With ωB97X-D3(BJ), we obtain for the homogeneous gas-phase protolytic reaction between TaI₅ and HCOOH producing Ta(HCOO)I₄ and HI a length of the first reactant's tantalum–iodine bond undergoing reaction of 2.61 Å, a first-reactant Mayer bond order for the Ta–I bond that undergoes reaction of 1.26, a Ta Hirshfeld charge (first reactant) of 0.34 e, a bond distance d(H–O) (reactant 2, reacting bond) of 0.97 Å and a second-reactant Mayer bond order for the H–O bond that undergoes reaction of 0.95.
With ωB97X-D3(BJ), we obtain for the entrance complex for the TaI₄ + SiH₃I abstraction channel of the gas-phase TaI₅ + SiH₃ reaction (spin doublet) a tantalum–iodine distance for the bond that the reaction cleaves of 2.67 Å, a Mayer bond order (MBO) of the Ta–I bond cleaved during the reaction of 1.14, a Si–I separation for the bond created by the reaction of 3.47 Å and a Mayer bond order (MBO) of the Si–I bond created during the reaction of 0.09.
Calculations on the homogeneous gas-phase protolytic reaction between TaBr₅ and HI producing TaBr₄I and HBr with ωB97X-D3(BJ) yield an interatomic distance R(Ta-I) of the newly created bond in the first product of 2.61 Å, a Mayer bond order of the new Ta-I bond in the first product of 1.29, a charge on Ta in the first product from Hirshfeld population analysis of 0.45 e, a new H–Br bond length in the second product of 1.42 Å and a Mayer's bond order for the new hydrogen-bromine bond in the second-listed product of 0.99.
With ωB97X-D3(BJ), we obtain for gaseous TaI3⁺ (doublet, cation of: tantalum triiodide) a distance from central Ta to ligand I of 2.524 Å and an I–Ta–I valence angle of 120 °.
Calculations on the initial complex formed between TaI₅ and CH₃OH in the gas phase before protolytic cleavage to Ta(CH₃O)I₄ and HI (singlet spin state) with ωB97X-D3(BJ) yield a tantalum–iodine distance for the bond that the reaction cleaves of 2.70 Å, a Mayer bond order (MBO) of the Ta–I bond cleaved during the reaction of 1.10, a hydrogen–oxygen distance for the bond that the reaction cleaves of 0.97 Å, a Mayer bond order (MBO) of the H–O bond cleaved during the reaction of 0.91, a Ta–O separation for the bond created by the reaction of 2.30 Å and a Mayer bond order (MBO) of the Ta–O bond created during the reaction of 0.34.